| formula | space group | system | theory | remark | result |
|---|---|---|---|---|---|
| hydroxylated monoclinic ZrO<sub>2</sub> (-111) facet with 4.5 μ-OH groups per nm² | - | C atom (in C4H9S; bonded to 2 H, C and S) of reacted BuSH (split into C4H9S (on Zr) and H (on O)), coverage = 0.75/nm2 | PBEsol ΔSCF on r2SCAN+rVV10 geometries | not checked against measurements; other products may be lower | core-level C 1s binding-energy shift (relative to C bonded to 2 H, C and S in gaseous BuSH) -1.94 eV |
| Ge | - | Al on a lattice site next to a F interstitial defect, at the measured lattice, charge 0, atom: F with 1 Al at 1.74 Å and 1 Ge at 1.90 Å, part of the defect | HSE06 ΔSCF on r2SCAN geometries | such values missed their lab check, which had only other elements; one k-point can split like atoms by about 0.3 eV | F 1s binding energy minus that of interstitial fluorine in charge state -1 4.24 eV |
| amorphous InGaZnO<sub>4</sub> | - | In atom (bonded to 6 O; 3.08 Å from the defect) at interstitial H (charge -1; as a hydroxyl; nearest metals Ga at 2.3 Å, Ga at 2.5 Å, Zn at 2.8 Å, In at 2.9 Å and In at 3.0 Å) | DFT (r2SCAN) | not checked against measurements; a learned potential made the glass; it may ionize in a larger cell; metals trap two of the electrons, and in HSE06 such forms are almost never as stable as charge +1; includes a lasting rearrangement of the glass; without the cell's charged background, about 0.2 eV higher per unit of positive charge; with the core hole its sign may differ | initial-state In 1s binding energy relative to the average for indium in the defect-free film -0.47 eV; initial-state indium 1s core-electron binding energy minus that of the same atom without the defect -0.26 eV |
| Bi adatom on a freestanding h-BN monolayer | - | - | hybrid DFT (HSE06) | the conduction band edge is a weakly bound state; such values missed their lab check | trap depth E<sub>c</sub> − E<sub>t</sub> (+/0) 5.13 eV; trap depth E<sub>c</sub> − E<sub>t</sub> (0/-) 0.60 eV |
| HBr on the (110) surface of molybdenum precovered with 5.3 bromine atoms per nm² | - | slab area 1.12 × 10⁻¹⁴ cm² per cell | optB88-vdW//rev-vdW-DF2 | the same calculation in rev-vdW-DF2 missed its lab check on clean surfaces | chemisorption or physisorption energy (negative if bound) -0.34 eV; shift in adsorption energy vs. the clean surface (positive if weaker) 0.17 eV |
| freestanding HfO<sub>2</sub> thin film with (111) orientation and 5 cation layers derived from the R3 bulk structure | - | indexed on a 5.1 × 5.1 × 5.1 Å cell, with 2 H2O taken up on each face per 44 Å² cell, faces named by its polarization as cut | r2SCAN+rVV10 | not checked against measurements | total energy of the corresponding bulk phase relative to the bulk m-phase (P21/c) 189.1 meV per cation |
| amorphous In<sub>2</sub>O<sub>3</sub> | - | In atom (bonded to 5 O; 3.54 Å from the defect) at interstitial H (charge -1; as a hydroxyl; nearest metals In at 2.6 Å, In at 2.7 Å, In at 3.0 Å, In at 3.1 Å and In at 3.2 Å) | HSE06 on r2SCAN geometries | such values missed their lab check, which had only other elements; a learned potential made the glass; it may ionize in a larger cell; metals trap two of the electrons, and in HSE06 such forms are almost never as stable as charge +1; includes a lasting rearrangement of the glass | ¹¹⁵In nuclear quadrupole coupling constant (C_Q) 127 MHz |
| splitting of surface-bound Al(N(CH<sub>3</sub>)<sub>2</sub>)2I into the adsorbates Al(N(CH<sub>3</sub>)<sub>2</sub>)2 and I on θ-CuAl<sub>2</sub>(001) terminated by aluminum | - | - | RPBE//rev-vdW-DF2 | this method puts whole depositions too far uphill | reaction energy with each species adsorbed separately 0.22 eV |
| gas-phase dissociative electron attachment e⁻ + Ir(Me-amd)(C2H4) → Ir(C2H4)⁻ + Me-amd | - | Me-amd: N,N'-dimethylacetamidinato | B2GP-PLYP-D3(BJ)//ωB97X-D3(BJ) | not checked against measurements; a ground state's spin is unsure | thermochemical reaction threshold ΔE(0 K) 3.36 eV |
| one Ni atom replacing one Si atom 1.9 Å under the Si-terminated (011) face of PtSi | - | c > a > b cell setting | RPBE on rescaled rev-vdW-DF2 geometries | the same calculation in rev-vdW-DF2 missed its lab check on pure metals; metastable, as a structure with a displaced host atom lies lower | E<sub>sub</sub> (Ni replacing Si, vs. solid Si and FM solid Ni) 0.96 eV; E<sub>seg</sub> (vs. equivalent site 5.1 Å deep, negative when this site is preferred) 0.05 eV |
| wurtzite AlN with 33.3% Lu on the cation sublattice | - | (0001) film, in-plane biaxial strain -3%, a single quasi-random Al<sub>32</sub>Lu<sub>16</sub>N<sub>48</sub> configuration | DFT-PBEsol | the same calculation in r2SCAN+rVV10 missed its lab check | ion-clamped dielectric constant perpendicular to c 5.52; ε<sub>∞</sub> parallel to c 5.66 |
| 4H-SiC(0001), with one H on each top Si atom, after replacing 9.2 H per nm² by F | - | periodic surface cell, 0.98 nm² in area | HSE06//r2SCAN+rVV10 | a rebuilt layer, which a real surface needn't reach; on the hexagonally stacked one of this polytype's two terraces; r2SCAN+rVV10 missed its lab check on level shifts | ΔV<sub>vac</sub> relative to the unmodified surface, referenced to the bulk-like potential in the slab interior 1.76 eV |
| Si2H6 adsorbed on Si-terminated C49-TiSi2(021) (axes a < c < b) | - | - | optB88-vdW//rev-vdW-DF2 | the same calculation in rev-vdW-DF2 missed its lab check | chemisorption or physisorption energy (negative if bound) -0.39 eV; formation energy with SiH<sub>4</sub>(g) and H<sub>2</sub>(g) as reference states -0.25 eV |
| CH<sub>2</sub>NCH adsorbed on Ru/Si-terminated CsCl-type RuSi(110) | - | - | rev-vdW-DF2 | - | d(C_ads–Si_surf), shortest 1.90 angstrom; d(C_ads–Ru_surf), shortest 2.21 angstrom; d(N_ads–Ru_surf), shortest 2.10 angstrom; r<sub>max</sub>(C–H), adsorbate-internal bonds 1.10 angstrom; r<sub>max</sub>(C–N), adsorbate-internal bonds 1.41 angstrom |
| Al(CH<sub>3</sub>CH(CH<sub>2</sub>)CH<sub>3</sub>)3Cl* on Al-terminated RuAl(100) | - | - | rev-vdW-DF2 | - | d(Cl_ads–Al_surf), shortest 2.37 angstrom; r<sub>max</sub>(Al–C), adsorbate-internal bonds 2.04 angstrom; longest C-C bond length in the adsorbate 1.54 angstrom; intra-adsorbate Al–Cl bond length 2.38 angstrom |
| beta-Si3N4 | P63/m | Ag on Si's site, net spin 3 μB at charge 0 and 2 μB at charge -1 | hybrid DFT (HSE06) | from an extrapolated curve; such barriers missed their lab check, and real ones can be far lower | classical hole capture barrier at charge -1 from the configuration coordinate diagram 0.07 eV |
| gaseous Mo(CNMe) | - | name: (methyl isocyanide)molybdenum | ωB97M-V//ωB97X-D3(BJ) | not checked against measurements; a ground state's spin is unsure; spin-contaminated | vertical electron affinity (VEA) 0.78 eV; adiabatic electron affinity (AEA) 0.83 eV |
| Ag_Al defect 2.4 Å below the Al(111) surface | - | - | RPBE on rescaled rev-vdW-DF2 geometries | the same calculation in rev-vdW-DF2 missed its lab check on pure metals | E<sub>f</sub>(Ag_Al) with respect to solid Ag and Al 0.15 eV; E<sub>seg</sub> (vs. equivalent site 4.7 Å deep, negative when this site is preferred) -0.01 eV |
| gaseous SiH2Cl | - | name: chlorosilyl radical | ωB97X-D3(BJ) | - | harmonic wave number ν̃ of vibration 1 of 6 in order of increasing energy 560 cm⁻¹; harmonic wave number ν̃ of vibration 2 of 6 in order of increasing energy 660 cm⁻¹; harmonic wave number ν̃ of vibration 3 of 6 in order of increasing energy 742 cm⁻¹; harmonic wave number ν̃ of vibration 4 of 6 in order of increasing energy 930 cm⁻¹; harmonic wave number ν̃ of vibration 5 of 6 in order of increasing energy 2221 cm⁻¹; harmonic wave number ν̃ of vibration 6 of 6 in order of increasing energy 2252 cm⁻¹ |
| Si(100) (2×1) reconstructed surface with every dimer atom capped by one Cl | - | reaction GeH4 → GeH3* + H* (opening one of the surface's Si-Si bonds), surface cell area 1.18 nm², p = 10 Pa | transition-state theory on optB88-vdW//r2SCAN+rVV10 | r2SCAN+rVV10 missed its lab check on sticking probabilities; an approximate top, which may be no true saddle | log k (base 10, k in s⁻¹) for the surface reaction from the adsorbed state at 250 °C -7.9 |
| gas-phase reaction Ti(NEtMe)4 → TiH(NEtMe)3 + MeN=CHMe | - | - | PBE0-D3(BJ) | - | magnitude of the imaginary frequency at the transition state 122 cm⁻¹; transition-state C-H bond length (bond being broken) 2.092 angstrom; transition-state Ti-N bond length (bond being broken) 2.481 angstrom; length of the incipient Ti-H bond at the first-order saddle point 1.782 angstrom |
| rocksalt-structured AlN with 25% of its cation sites taken by Mg and 8.33% by Mo | - | fully relaxed, single Al<sub>32</sub>Mg<sub>12</sub>Mo<sub>4</sub>N<sub>48</sub> SQS | r2SCAN+rVV10 | - | mean Bader charge on Al atoms 2.53 e; mean Bader charge on Mg atoms 1.71 e; mean Bader charge on Mo atoms 2.36 e; mean Bader charge on N atoms -2.31 e |
| Gd-doped anatase TiO<sub>2</sub> with 2 Gd substituting for Ti and 1 oxygen vacancy per 16 formula units | - | lowest-energy config. found, stress = 0, SG P1, ideal anatase axes, a ≤ b, single domain, const. strain, T = 0 K | DFT (LDA) | the same calculation in r2SCAN+rVV10 missed its lab check; the anatase cell is probably only metastable; seems to include a switch that may be irreversible; the cell is polar, so this may be a frozen ferroelectric's response | dielectric constant along b between fields of ±1 MV/cm 65.5; polarisation response to a 1 MV/cm field along b, in the less polarisable sense 4.12 μC/cm2; dielectric energy density at 1 MV/cm applied in the less easily polarised sense of the b axis 1.93 J/cm³; P(1 MV/cm) − P(0) along the softer sense of b 7.30 μC/cm2; stored energy density U under an electric field of 1 MV/cm in the more polarizable sense along b 2.07 J/cm³ |
| gaseous SrCp⁻ | - | singlet, anion of: (cyclopentadienyl)strontium | ωB97X-D3(BJ) | - | center–ligand internuclear distance R(Sr–C) 2.843 angstrom |